Calculated properties

ScGe2 (Cmcm)
functional: r2SCAN meta-GGA
distance from Sc to its farthest first-shell neighbor: 3.074 Å

CrAl3 (I4/mmm, #139), +2% uniaxial strain along [001], other dimensions held
functional: HSE06 hybrid DFT
remark: not the ground state
computed electronic band gap: 0.00 eV

Ag2CuInS4 (Aem2, #39)
functional: HSE06 hybrid DFT
remark: doubtful: it includes the strain energy of another functional's geometry
energy relative to the ordered I-4 structure: 3.644 meV/atom

double perovskite LiLa2RuO6
functional: DFT (PBEsol)
magnetization M: 0.30 μB/atom

GaTlF6 (R-3, #148)
functional: DFT (PBEsol)
mean atomic volume: 13.5 A^3/atom

TiAl3-type Pd3In (I4/mmm, #139)
functional: SOGGA
computed electronic band gap: 0.00 eV

TlCdCrBr6 (P312, #149)
functional: sX-LDA
computed electronic band gap: 1.83 eV

ZrIrNiSn (R3m, #160)
functional: HSE06 hybrid DFT
density of states N(E) averaged over approximately EF ± 0.2 eV: 0.558 states/eV per atom
mean Fermi velocity ⟨vF⟩: 4.465 10⁵ m/s

ZnNi5 (R32, #155)
functional: PET-OMat-S (machine-learned potential)
remark: without LO-TO splitting
highest optical phonon frequency at Γ: 282 cm-1

TiCoNi2 (P4/mmm)
functional: DFT (PBEsol)
lowest zone-center optical phonon frequency (negative if imaginary): 206.8 cm-1

FeAgO4 (I-4), +0.8% biaxial strain in the (100) plane
functional: r2SCAN meta-GGA
mean atomic volume: 14.2 A^3/atom

ReMoPBi3 (Cm, #8)
functional: DFT (PBEsol)
formation energy: 0.31 eV/atom

stannite Cu2HgSnSe4 (I-42m), -1.2% biaxial strain in the (001) plane
functional: vdW-DF2
reflectivity R(λ = 589 nm): 31.33 %
n at 589 nm: 2.880
k (589 nm): 1.312
n at 193 nm: 1.851
k (193 nm): 1.954

Co4GeSi (P4/mmm, #123)
functional: PET-OMat-S (machine-learned potential)
mean atomic volume: 12.8 A^3/atom

La3Li3Bi4 (I-43d, #220)
functional: MACE-MPA-0 (machine-learned potential)
lowest zone-center optical phonon frequency (negative if imaginary): 54.49 cm-1

Pd5PbGe (P4/mmm)
functional: r2SCAN meta-GGA
remark: without LO-TO splitting
highest optical phonon frequency at Γ: 235 cm-1